## TlHg2WF6(010) surface in Immm, 7.8-Å-thick slab
DFT (r2SCAN) results
average nearest-neighbour interatomic distance: 2.255 angstrom
slab thickness d between the centres of the outermost atoms: 5.734 angstrom
shortest interatomic contact: 1.863 angstrom

## double perovskite TiLa2MgO6, cerium replacing lanthanum, site fraction 1/8
hybrid DFT (HSE06) results
remark: doubtful
calculated largest Eg near the Fermi energy: 2.596 eV

## CdCu2SiS2Se2(110) surface in Fmm2, 8.3-Å-thick slab
r2SCAN+SOC results
remark: doubtful: it includes the strain energy of another functional's geometry
surface energy per unit area: 0.68 J m⁻²

## Y3C2(11-20) surface in P-3m1, 7.2-Å-thick slab
hybrid DFT (HSE06) results
calculated energy band gap: 0.35 eV